First-principles data

formula; symmetry; case; functional; Young's modulus E in the linear elastic regime [GPa]
silica; P3₁21; low-quartz structure, tension ∥ [21̄1̄0], all other σij = 0; r2SCAN meta-GGA; 75